First-principles data

gaseous CoCp2, name: bis(cyclopentadienyl)cobalt / G0W0@ωB97X-D3(BJ)//ωB97X-D3(BJ) (remark: not checked against measurements; a ground state's spin is unsure) / binding energy of occupied level 19 (counted from the highest, with levels of like energy grouped): 13.8 eV / binding energy of occupied level 20 (counted from the highest, with levels of like energy grouped): 17.3 eV / binding energy of occupied level 21 (counted from the highest, with levels of like energy grouped): 17.5 eV / binding energy of occupied level 22 (counted from the highest, with levels of like energy grouped): 17.8 eV / binding energy of occupied level 23 (counted from the highest, with levels of like energy grouped): 22.4 eV / binding energy of occupied level 24 (counted from the highest, with levels of like energy grouped): 26.9 eV